DFT-PBEsol predicts that Li6TaNb2O6 (P-31m) (remark: doubtful: the cell and its end members may not have kept one structure) has a formation energy referenced to the P-3m1 phases of Li2TaO2 and Li2NbO2 of -1.302 meV atom⁻¹.